Simulation summary

ωB97X-D3(BJ) predicts that the gas-phase ligand exchange NiCp(NO) + Al(CH3)3 → Ni(CH3)(NO) + Al(CH3)2Cp (remark: spin-contaminated) has a Ni-C distance (reacting bond in the first reactant) of 2.14 Å, a Ni-C Mayer bond order (reacting bond in the first reactant) of 1.74 and a Hirshfeld charge on the Ni in the first reactant of 0.17 e.